DFT results

compound; space group; functional; result
GaInSe2; #186; r2SCAN with independent particles and HSE06's gap, at long wavelengths; "static birefringence Δn (IPA) 0.115; long-wavelength refractive index (IPA) 2.75"
DyHS; #187; r2SCAN+rVV10 with independent particles and HSE06's gap, at long wavelengths; "static birefringence Δn (IPA) 0.033; long-wavelength refractive index (IPA) 2.62"
HfSi; #216; r2SCAN with independent particles and G0W0's gap, at long wavelengths; "static birefringence Δn (IPA) 0.000; long-wavelength refractive index (IPA) 4.43"
TcW4TaS12; #59; r2SCAN with independent particles and HSE06's gap, at long wavelengths; "static birefringence Δn (IPA) 0.645; long-wavelength refractive index (IPA) 3.45"
Ga8Sn3Te17; Pm; an independent-particle absorption spectrum (r2SCAN+rVV10, shifted to HSE06's gap); "static birefringence Δn (IPA) 0.535; spread in the absorption edge across light polarizations 0.36 eV; long-wavelength refractive index (IPA) 3.60; high-frequency dielectric constant ε∞ in the independent-particle approximation 12.94; photovoltaic efficiency limit for an absorber thickness of 50 nm 9.6 %; computed optical absorption edge minus bandgap 0.38 eV"
Ga2As2HBr; R3m; r2SCAN+rVV10 with independent particles and HSE06's gap, at long wavelengths; "static birefringence Δn (IPA) 0.257; long-wavelength refractive index (IPA) 2.66"
In3KSe3; #58; r2SCAN with independent particles and HSE06's gap, at long wavelengths; "static birefringence Δn (IPA) 0.198; long-wavelength refractive index (IPA) 2.92"
InKBr2; #63; r2SCAN with independent particles and HSE06's gap, at long wavelengths; "static birefringence Δn (IPA) 0.199; long-wavelength refractive index (IPA) 2.18"
ZnBa2TeO6; #166; r2SCAN+rVV10 with independent particles and HSE06's gap, at long wavelengths; "static birefringence Δn (IPA) 0.004; long-wavelength refractive index (IPA) 1.94"
UAg2K2S4; #12; r2SCAN with independent particles and HSE06's gap, at long wavelengths; "static birefringence Δn (IPA) 0.178; long-wavelength refractive index (IPA) 2.23"
InScCdO4; #62; an independent-particle absorption spectrum (r2SCAN, shifted to HSE06's gap); "static birefringence Δn (IPA) 0.085; spread in the absorption edge across light polarizations 0.45 eV; long-wavelength refractive index (IPA) 2.09; high-frequency dielectric constant ε∞ in the independent-particle approximation 4.35; optical absorption coefficient α at 589 nm 0.00 per μm; Δn at 589 nm (for hν < direct Eg) 0.085"
Ge2SeS; #11; r2SCAN+D4 with independent particles and HSE06's gap, at long wavelengths; "static birefringence Δn (IPA) 0.064; long-wavelength refractive index (IPA) 3.33"
Nb2CaO4; #57; r2SCAN+rVV10 with independent particles and HSE06's gap, at long wavelengths; "static birefringence Δn (IPA) 0.839; long-wavelength refractive index (IPA) 2.74"
NbTaTl2O6; #146; r2SCAN with independent particles and HSE06's gap, at long wavelengths; "static birefringence Δn (IPA) 0.037; long-wavelength refractive index (IPA) 1.98"
WTe2; #194; r2SCAN with independent particles and HSE06's gap, at long wavelengths; "static birefringence Δn (IPA) 0.454; long-wavelength refractive index (IPA) 3.98"
CuH; #216; an independent-particle absorption spectrum (r2SCAN, shifted to HSE06's gap); "static birefringence Δn (IPA) 0.000; spread in the absorption edge across light polarizations 0.00 eV; long-wavelength refractive index (IPA) 3.16; high-frequency dielectric constant ε∞ in the independent-particle approximation 10.00; computed optical absorption edge minus bandgap 1.86 eV"
AgMgHgAlO4; P2/m; r2SCAN with independent particles and HSE06's gap, at long wavelengths; "static birefringence Δn (IPA) 0.103; long-wavelength refractive index (IPA) 2.37"
BeTl2SiS4; #5; r2SCAN with independent particles and HSE06's gap, at long wavelengths; "static birefringence Δn (IPA) 0.077; long-wavelength refractive index (IPA) 2.38"
GaO; #84; r2SCAN with independent particles and HSE06's gap, at long wavelengths; "static birefringence Δn (IPA) 0.025; long-wavelength refractive index (IPA) 1.89"
LaTa7O19; P-6c2; r2SCAN with independent particles and HSE06's gap, at long wavelengths; "static birefringence Δn (IPA) 0.066; long-wavelength refractive index (IPA) 2.16"
TlInO2; R-3m; r2SCAN+rVV10 with independent particles and HSE06's gap, at long wavelengths; "static birefringence Δn (IPA) 0.038; long-wavelength refractive index (IPA) 2.63"
PrBaKTeS2; #63; r2SCAN+rVV10 with independent particles and HSE06's gap, at long wavelengths; "static birefringence Δn (IPA) 0.044; long-wavelength refractive index (IPA) 2.38"
ZrHf7O16; #1; r2SCAN with independent particles and G0W0's gap, at long wavelengths; "static birefringence Δn (IPA) 0.048; long-wavelength refractive index (IPA) 2.07"